Task: estimate the TASK result for the (100) surface of Mg2AgGaS4 [I-42m] (14.2 Å film).
Answer: CBM depth below vacuum 3.81 eV

Q: What does HSEsol give for the (100) surface of Cd4HgS4Te [Imm2] (8.5 Å film)?
A: The CBM depth below vacuum is 4.20 eV.

Task: estimate the vdW-DF3-opt2 result for In₃Ga₂As₄Sb(010) [Cm, no. 8] (4.2 Å film).
Answer: CBM depth below vacuum 3.86 eV

Q: What does DFT (PBEsol) give for Cd₃O₂Cl₂(001) [P2₁/c, no. 14] (8.9 Å film)?
A: The CBM depth below vacuum is 4.77 eV.

Q: What does HSE06 hybrid DFT give for ordered Cd₀.₈Hg₀.₂Se(11-20) [R3m, no. 160] (6.5 Å film)?
A: The CBM depth below vacuum is 3.99 eV.

Q: What does r2SCAN+D3(BJ) give for a 2D slab of Mo₂S₂SeTe [Pm, no. 6] (1 layer) (remark: doubtful)?
A: The CBM depth below vacuum is 3.79 eV.

Task: estimate the r2SCAN+D3(BJ) result for a 2D slab of TiCl₂ [Fmm2, no. 42] (1 layer).
Answer: CBM depth below vacuum 3.31 eV

Task: estimate the SCAN+rVV10 result for the (001) surface of CsAgS3 [C2/c] (10.3 Å film).
Answer: CBM depth below vacuum 2.94 eV

Task: estimate the r2SCAN meta-GGA result for MgZn₄S₄Se(100) [Imm2, no. 44] (7.7 Å film).
Answer: CBM depth below vacuum 3.33 eV

Task: estimate the DFT (PBEsol) result for a 2D slab of Ge₂Bi₂Se₅.
Answer: CBM depth below vacuum 4.88 eV

Q: What does rVV10 give for a sheet of HfSnS4 [Pmc21] (3 layers)?
A: The CBM depth below vacuum is 6.44 eV.

Q: What does DFT (PBEsol) give for Y₂AuP₂O(110) [C2/m, no. 12] (7.7 Å film)?
A: The CBM depth below vacuum is 3.27 eV.